Within PET-OMat-S+D3(BJ) (machine-learned potential), the (001) surface of RhSb2 (P21/c) (12.0 Å film) is found to have a specific surface energy of 1.3 J/m2.